DFT results

Within r2SCAN meta-GGA, an O atom (neighbours Ga at 1.82 Å (which has 3 O), Zn at 1.92 Å (4 O), In at 2.14 Å (6 O); 2.72 Å from the defect) at an O vacancy (charge +1; the missing O was bonded to 1 Ga and 3 Zn; nearest metals Ga at 1.6 Å, Zn at 2.0 Å, Zn at 2.1 Å, Zn at 2.3 Å and Zn at 3.3 Å) in amorphous In-Ga-Zn oxide (In:Ga:Zn = 1:1:2) (remark: not checked against measurements; a learned potential made the glass; this form is never the stable one in HSE06) is found to have a one-third of the trace of the ¹⁷O hyperfine tensor of -39.4 MHz, an oxygen-17 principal hyperfine parameter A of smallest magnitude of -27.1 MHz, a ¹⁷O hyperfine principal value (intermediate in magnitude) of -27.6 MHz and a principal value of A(¹⁷O) with the largest magnitude of -63.5 MHz.
Within r2SCAN+rVV10, polar orthorhombic (Pca21) ZrO2 with Dy on 6.25% of the cation sites and compensating vacancies on 1.56% of the O sites (stress-free, one quasi-random Zr30Dy2O63 cell) (remark: not checked against measurements; 4f levels left out) is found to have a computed Eg (counting any defect levels) of 3.7 eV.
Within HSE06 on r2SCAN geometries, an O atom (bonded to 3 In and 1 Ga; 3.23 Å from the defect) at an O vacancy (charge 0; the missing O was bonded to 2 In and 1 Ga; nearest metals Ga at 1.6 Å, In at 1.8 Å, In at 2.4 Å, Ga at 3.3 Å and Zn at 3.4 Å) in amorphous InGaZnO4 (cooled at 3 K/ps) (remark: such values missed their lab check; a learned potential made the glass) is found to have a ¹⁷O quadrupolar coupling constant C_Q of 4.34 MHz.
A Si atom (in ClH2Si; bonded to 2 H and Cl, and to O of the surface) of the adsorbed product of the step O-SiMe3* + SiH2Cl2 → O-SiH2Cl* + SiMe3Cl (earlier: SiMe3(NMe2) binds at O-H and loses NMe2 as HNMe2) on α-cristobalite SiO2(101) surface with 4.9 single silanol groups per nm² (adsorption density 0.61 nm⁻²) was studied in r2SCAN+rVV10 (remark: the product may have lower forms), where its Si–H bond length equals 1.47 Å, its Si–Cl bond length equals 2.06 Å, its silicon–oxygen bond distance to the surface equals 1.61 Å and its vertical offset Δz from the highest non-H atom of the pre-adsorption surface equals 1.2 Å.
gallium-doped TiO2 anatase (2 Ga in place of titanium and 1 vacant oxygen site in 16 formula units) (most favorable arrangement found, no external stress) was studied in DFT-LDA (remark: the same calculation in r2SCAN+rVV10 missed its lab check; these methods wrongly put other TiO2 phases below rutile), where its E − E_rutile equals -6.9 meV per formula unit.
Within transition-state theory on RPBE with r2SCAN+rVV10's prefactor, a lone ruthenium adatom on a pseudomorphic Pt monolayer film on Ir(111) (remark: not checked against measurements; the added element's arrangement is assumed; only a scale, as the barrier is under 3 kT) is found to have a per-path rate constant for hopping in the lowest-barrier direction at 400 °C of 1.3e+11 s⁻¹.
The reaction SiH2Cl2(g) → SiHCl2* + H* (dissociative adsorption) at facing atoms of two dimer rows (bare Si and bare Si) on clean Si(001)-2×1 (2.36 nm² cell) was studied in transition-state theory on r2SCAN+rVV10 (remark: this method missed its lab check on barriers; a state with two lone dangling bonds may have a lower, spin-polarized form), where its log10 of the reaction rate per free site in s⁻¹ from the gas at 1 Torr and 400 °C equals 3.0, its log10 of the reaction rate per free site in s⁻¹ from the gas at 1 Torr and 600 °C equals 2.6, its log10 of the reaction rate per free site in s⁻¹ from the gas at 1 Torr and 800 °C equals 2.4, its log10 of the reaction rate per free site in s⁻¹ from the gas at 1 Torr and 1000 °C equals 2.2, its log10 k (s⁻¹) for barrier crossing from the adsorbed state, 400 °C equals 11.6 and its log10 k (s⁻¹) for barrier crossing from the adsorbed state, 600 °C equals 11.7.
[AgCl(H2O)3] dissolved in water (tetrahedral configuration, multiplicity 1) was studied in B3LYP-D4/C-PCM with 12 explicit outer waters, where its mean distance from silver to the coordinated chlorine atoms equals 2.482 Å, its ⟨r(Ag–OH2)⟩ equals 2.486 Å, its no. of H-bonds donated to outer H₂O equals 5 and its hydrogen-bond number NHB (donor: outer waters, acceptor: solute) equals 5.
The reaction Ru(chd)(CO)3 → Ru(chd)(CO)2* + CO* (with further changes of bonds; Ru(chd)(CO)3 = tricarbonyl(1,3-cyclohexadiene)ruthenium) on bare C54-phase TiSi2(001) (in-plane cell area 1.57 nm², pressure of the gas 10 Pa) was studied in transition-state theory on rev-vdW-DF2//r2SCAN+rVV10 (remark: this method missed its lab check on sticking probabilities; includes a rearrangement of the surface; other bonds change too; the adsorbed molecule has a nearly broken bond; the slab has a lower form; with estimated vibrations), where its activation energy of the reaction from the adsorbed state, from the local Arrhenius slope at 250 °C equals 0.72 eV and its log10 of the first-order rate constant for reaction of the adsorbed species, in s⁻¹, at 250 °C equals 6.2.
Within rev-vdW-DF2//r2SCAN+rVV10, an inhibitor layer of bis(dimethylamino)dimethylsilane (bound by SiMe2(NMe2)2 → SiC6H17N2* + ½ H2) on bare Ru(0001) (1.57 nm² cell) (remark: r2SCAN+rVV10 missed its lab check on layers' densities and losses) is found to have a reaction energy per additional molecule on increasing the coverage from 0 to 0.6 nm⁻² of -1.79 eV, a reaction energy per additional molecule on increasing the coverage from 0.6 to 1.3 nm⁻² of -1.01 eV, a reaction energy per additional molecule on increasing the coverage from 1.3 to 1.9 nm⁻² of -0.57 eV and a reaction energy per additional molecule on increasing the coverage from 1.9 to 2.5 nm⁻² of 0.91 eV.
Within r2SCAN+rVV10, a slab model of the orthorhombic Pca21 HfO2 (001) surface (free-standing, 6 cation layers) (polar axis ∥ c, HCl coverage of 2 per 26 Å² cell on each face, face signs from as-cut P) (remark: not checked against measurements; the film left that phase as it relaxed, and what it became depends on the search; sensitive to the arrangement of H) is found to have a vacuum level offset ΔE_vac (positive polar face minus negative polar face) of -0.01 eV.
Within PBE0-D3(BJ), the gas-phase reaction InMe2(nPr) → InMe2 + nPr is found to have an interatomic distance from indium to the carbon atom of the leaving ligand in the reactant of 2.177 Å, a summed Wiberg-Mayer bond order to the departing ligand of 0.83, a relaxed force constant of the bond that breaks of 176 N/m, a QTAIM charge of the leaving ligand in the reactant of -0.39 e and an electronic bond dissociation energy without fragment relaxation of 284 kJ mol⁻¹.
the reaction 7/2 [Al(N(CH3)2)3]2(g) + TiF4(g) → Al3Ti(s) + 4 Al(N(CH3)2)2F(g) + 13 CH3NCH2(g) + 13/2 H2(g) was studied in ωB97M-V with measured sublimation enthalpies and rev-vdW-DF2's formation energy of the solid (remark: this method missed its lab check), where its 298 K reaction enthalpy equals 23.61 eV.
Within harmonic transition-state theory on rev-vdW-DF2, the surface reaction CHCHCH_ads → C2H2_ads + CH_ads at the Al/Rh-terminated (110) surface of RhAl (remark: this method missed its lab check on barriers; the saddle has no imaginary mode on a rigid slab; the barrier may be too low, as DFT didn't follow the whole path) is found to have a lg(k_fwd/s⁻¹) at 200 °C of 1.1, a lg(k_fwd/s⁻¹) at 300 °C of 3.2, a lg(k_fwd/s⁻¹) at 400 °C of 4.7 and a log10 of the backward rate constant in site⁻¹ s⁻¹ at 300 °C and unit coverages of 3.6.
the gas-phase ion-pair formation e⁻ + AsH2(SiMe3) → AsH2⁻ + SiMe3⁺ + e⁻ was studied in r2SCAN-D4//ωB97X-D3(BJ) (remark: not checked against measurements), where its thermochemical reaction threshold ΔE(0 K) equals 7.93 eV.
a neutral Se atom interacting with a neutral Rh atom in vacuum (lowest electronic state found, relative to the separated-atom limit) was studied in scalar-relativistic PBE0 (remark: not checked against measurements), where its two-body interaction energy at 0.3 Å separation equals 9452.7 eV, its two-body interaction energy at 0.35 Å separation equals 6311.8 eV, its two-body interaction energy at 0.4 Å separation equals 4428.1 eV, its two-body interaction energy at 0.45 Å separation equals 3190.0 eV, its two-body interaction energy at 0.5 Å separation equals 2268.4 eV and its two-body interaction energy at 0.6 Å separation equals 1219.8 eV.
The reaction N-H* + SiH(NMe2)3 → N-Si(NMe2)3* + H2 (SiH(NMe2)3 = tris(dimethylamino)silane) on a-Si3N4 slab terminated by NH2 (4.3 nm⁻²) and NH (4.3 nm⁻²) (in-plane cell area 1.16 nm², pressure of the gas 10 Pa) was studied in transition-state theory on rev-vdW-DF2//r2SCAN+rVV10 (remark: this method missed its lab check on sticking probabilities; its edge-sharing tetrahedra may be unusually reactive; one patch of a glass that a learned potential made; the adsorbed and transition states count from slightly different forms of the surface; the slab has a lower form; with estimated vibrations), where its log10 of the first-order rate constant for reaction of the adsorbed species, in s⁻¹, at 250 °C equals -4.9.
a neutral Cs atom interacting with a neutral Ir atom in vacuum (lowest electronic state found, unrestricted calculation) was studied in scalar-relativistic MP2 (remark: unlike r2SCAN's), where its number of spin-up minus spin-down electrons with the atoms 2.2 Å apart equals 0.00.
Within PBE0-D4//rev-vdW-DF2, the sublimation 1/2 Zr2(acac)2(OiPr)6(s) → ZrC14H28O5(g) (molecular crystal, space group P-1, Z = 1 in the primitive cell) (remark: the same calculation in rev-vdW-DF2 missed its lab check on differences between like compounds; the volume may be wrong, to judge by measurements) is found to have a ΔE_sub (static, no vibrations) of 148.4 kJ mol⁻¹ and a solid-to-gas enthalpy change at 298 K of 144.9 kJ mol⁻¹.
Within r2SCAN+rVV10//rev-vdW-DF2, an adlayer of Me-amd on Al-terminated RuAl(100) (1.07 nm² cell, Me-amd: N,N'-dimethylacetamidinate) (remark: not checked against measurements; a forced packing, past saturation) is found to have an adsorbate formation energy, averaged over all adsorbates at 4.7/nm², with respect to CH4(g), NH3(g) and H2(g) of 3.91 eV and an adsorbate formation energy, averaged over all adsorbates at 5.6/nm², with respect to CH4(g), NH3(g) and H2(g) of 5.23 eV.
Within HSE06 on r2SCAN geometries, B-substituted β-Ga2O3 (C2/m, B on Ga sites, B/(B+Ga) = 4.17 at.%, 1.6×10²¹ cm⁻³) (ordered neutral dopants, site CN = 4 (O neighbors), undoped-host lattice (r2SCAN), site sym. m, w/o SOC) (remark: not checked against measurements; another form is close in energy, and other methods may prefer it) is found to have a computed average energy of the dopant-induced band in the gap above Ev of 0.14 eV, a computed energy of the in-gap impurity band bottom with respect to the valence band edge of 0.06 eV, a computed E_top − E_VBM for the impurity band in the gap of 0.17 eV, a fractional occupation of the impurity band in the band gap of 100 %, a B site-projected character of the impurity band (IB) within the bandgap of 0.0 % and a projection of the in-gap impurity band onto the atoms adjacent to B of 56 %.
Within r2SCAN meta-GGA, an Mg atom dissolved interstitially in amorphous GeO2 (q = +2, average of the lowest-energy sites of the cells) (remark: a learned potential made the glass) is found to have a Bader charge of Mg of 1.78 e and a total magnetic moment of 0 μ_B.
The indium–hydrogen complex (In_Ge–H_i) in alpha-germanium (at the measured lattice, charge 0, Cs symmetry, local vibrational mode: the 3rd highest of 3, a bend or wag of H across its bonds to Ge and In) was studied in GGA-PBEsol (remark: the cell may be too small), where its harmonic vibrational frequency (64-site supercell, single k-point) equals 357 cm-1.
Within a collision-limit estimate on PBE0-D3(BJ) with Lindemann falloff, the gas-phase reaction NbOCl3 → NbOCl2 + Cl (remark: not checked against measurements) is found to have a decadic logarithm of the maximum rate coefficient in s⁻¹ at 300 °C in 100 Pa of N2 of -23.0.